Computed values

* TlHg2SbTe4 (space group R-3m): r2SCAN+rVV10 theoretical volume deformation potential a_V of the bandgap -0.45 eV, band gap pressure coefficient 11.8 meV per GPa, theoretical direct-gap volume deformation potential a_V -1.48 eV